According to HSE06, the Os_Al defect in wurtzite AlN (charge +3, spin 1, about C3v symmetry, nucleus: N with 4 Al at 1.87 to 1.98 Å, 2.91 Å from the atom with the most spin) has an isotropic part of the nitrogen-14 hyperfine tensor of -1.04 MHz, a ¹⁴N dipolar HFCC A_dip (A∥ = A_iso + 2A_dip) of -0.01 MHz, a ¹⁴N quadrupole coupling constant e²qQ/h of 0.69 MHz, a η of 0.00, an atomic spin population (Voronoi partitioning) of -0.008 electrons and a s-projected spin magnetization within the atom's PAW sphere of -0.001 electrons.